Q: What does r²SCAN+D3(BJ) give for HfPtS4 (P-3m1)?
A: The softest optical mode frequency at q = 0 (negative if unstable) is 27.17 cm-1.

Q: What does r2SCAN give for Sc2Ni5RhB4 (Cmmm)?
A: The density of electronic states g(E) within roughly 0.4 eV on either side of the Fermi level is 0.476 states/eV per atom and the frequency of the highest optical mode at Γ in the computed cell is 707.5 cm-1.

Task: estimate the SCAN result for Ca6AlGa3As8 (P1) (remark: doubtful: it includes the strain energy of another functional's geometry).
Answer: formation energy per atom -1.00 eV atom⁻¹

Task: estimate the r2SCAN result for SrAg2PbCl6 (R-3) (uniaxially strained by +1.5% along [1-100]).
Answer: elastic strain energy 0.347 meV per atom and uniaxial tensile stress (negative in compression) 0.252 GPa

Task: estimate the HSE06 result for Co2PtNi (I4/mmm).
Answer: cell volume per atom 12.9 A^3/atom

Q: What does r2SCAN give for Cd3In2GaP3Se3 (Cm) (2 GPa)?
A: The cell volume per atom is 25.3 A^3/atom.

Task: estimate the HSE06 result for AgLiCdSiS4 (I-4).
Answer: softest optical mode frequency at q = 0 (negative if unstable) 51.65 cm-1

Task: estimate the PBEsol result for Ta2N (ditantalum nitride) (P-31m).
Answer: cell volume per atom 13.1 A^3/atom

Task: estimate the PBEsol result for VRu2Si (P4/mmm).
Answer: bulk elastic modulus 280 GPa

Q: What does SevenNet-0+D3(BJ) (machine-learned potential) give for CdSbO2Cl (P21/m) (remark: without LO-TO splitting)?
A: The top zone-centre optical mode is 570 cm-1.

Q: What does r2SCAN give for CsRbAu2Cl2F4 (Cm)?
A: The ρ is 4.915 g/cm3, the average nearest-neighbor distance is 2.252 Å, the unit cell dimension a is 9.852 Å, the lattice constant b is 6.388 Å, the c-axis lattice parameter is 8.858 Å and the lattice angle β of the conventional cell is 113.0 deg.

Task: estimate the r2SCAN result for TiTa2Ir (P42/mmc).
Answer: formation energy per atom -0.58 eV atom⁻¹

Q: What does PBEsol give for Mg2CdZn3Se6 (P3m1) (with the lattice vectors of Mg2CdZn3S6)?
A: The softest optical mode frequency at q = 0 (negative if unstable) is -27.03 cm-1, the mean high-frequency relative permittivity is 6.336, the n_avg (long-wavelength limit, mean over directions) is 2.517 and the extraordinary minus ordinary refractive index is 0.001.

Q: What does PBEsol give for CsKRb2Ag4Te4 (I4mm) (remark: doubtful)?
A: The static εr is 12.3.

Q: What does HISS give for ScRuNiZn (Pmmm)?
A: The density of electronic states g(E) within roughly 0.2 eV on either side of the Fermi level is 0.285 states/eV per atom and the average band velocity magnitude at EF is 6.928 10⁵ m/s.

Task: estimate the rVV10 result for PdPtAg10 (C2/m) (remark: doubtful: it includes the strain energy of another functional's geometry).
Answer: ΔH_mix relative to PdAg5 (Cmmm) and PtAg5 (Cmmm) -1.782 meV per atom

Task: estimate the SCAN+rVV10 result for Na2CdSiSe2Te2 (C2).
Answer: directional harmonic mean hole mass ⟨1/mh*⟩⁻¹ 0.997 m0

Task: estimate the HSE06 result for CuAgCdSiTe4 (I-4).
Answer: ρ 5.710 g/cm3, average nearest-neighbor distance 2.616 Å, unit cell dimension a 6.260 Å, c-axis lattice parameter 12.20 Å and avg. NN distance at the Cd site (4 neighbors) 2.871 Å

Task: estimate the rVV10 result for VTe2 (vanadium ditelluride) (P-3m1).
Answer: density of electronic states g(E) within roughly 0.2 eV on either side of the Fermi level 0.877 states/eV per atom, average band velocity magnitude at EF 1.872 10⁵ m/s, spin polarization near EF 73.88 % and highest spin moment of any atom 1.356 Bohr magnetons

Q: What does PBEsol give for Ge3Si2C (P3m1) (+0.5% biaxial strain in the (10-10) plane)?
A: The softest optical mode frequency at q = 0 (negative if unstable) is 69.55 cm-1.

Q: What does HISS give for SrZnInGa2 (Imm2)?
A: The cell volume per atom is 22.3 A^3/atom.

Task: estimate the LDA result for Ti2MoC2Si (P3m1).
Answer: density of electronic states g(E) within roughly 0.4 eV on either side of the Fermi level 0.421 states/eV per atom

Task: estimate the HSE06 result for PdInSn (F-43m).
Answer: bulk elastic modulus 83 GPa

Task: estimate the HSE06 result for LiNi2Au9 (P-3m1).
Answer: cell volume per atom 16.0 A^3/atom

Task: estimate the r2SCAN result for In2Ga2AlP5 (Imm2).
Answer: unit cell dimension a 3.978 Å, lattice constant b 19.91 Å, c-axis lattice parameter 5.644 Å, ρ 4.092 g/cm3, average nearest-neighbor distance 2.401 Å and average distance between P and its 4 nearest neighbours 2.442 Å

Q: What does PBEsol give for CsRbLa2O4 (P-6m2) (+3% (0001) biaxial strain)?
A: The cell volume per atom is 20.7 A^3/atom.

Q: What does HSE06 give for NbRh2Pd (P4/mmm)?
A: The computed electronic band gap is 0.00 eV.

Task: estimate the r²SCAN+SOC result for Nb3Mo3PtAl (R3).
Answer: cell volume per atom 16.3 A^3/atom

Q: What does r2SCAN give for SiTe2 (silicon ditelluride) (Fd-3m)?
A: The computed electronic band gap is 0.00 eV.

Task: estimate the HSE06 result for Pb2Ge3 (R-3m) (with the lattice vectors of Sn2Ge3).
Answer: computed electronic band gap 0.00 eV

Q: What does PET-OMat-S (machine-learned potential) give for NiAg2Si (I-4m2)?
A: The softest optical mode frequency at q = 0 (negative if unstable) is -43.30 cm-1.

Task: estimate the HSE06 result for Hf2CSn MAX phase (P63/mmc) ([1-100]–[0001] shear strain: +2.25%).
Answer: density of electronic states g(E) within roughly 0.2 eV on either side of the Fermi level 0.287 states/eV per atom, elastic strain energy 2.942 meV per atom and tangential stress 2.398 GPa